| Crystal | Case | Method | Remark | Core-level Ru 3d5/2 binding energy (from the Fermi level, calibrated to one measured line) [eV] | Core-level Ru 3d5/2 binding-energy shift (relative to the substrate's own line) [eV] |
|---|---|---|---|---|---|
| Ru(0001)-p(2×2)-O (θ = 1/4, hcp sites) | surface Ru atom (bonded to 9 Ru, and to Si of the adsorbate; 1.2 Å below the adsorbate-free surface's top heavy atom) beside intact adsorbed SiH2, adsorbate coverage of 0.99 per nm² | RPBE ΔSCF on r2SCAN+rVV10 geometries | its lab check passed, but had no case like this; a bond of the surface opens | 279.67 | -0.32 |